Calculations on TaCrC<sub>2</sub> (space group R-3m) with AM05 (remark: doubtful: it includes the strain energy of another functional's geometry) yield a ΔH<sub>f</sub> of -0.26 eV per atom.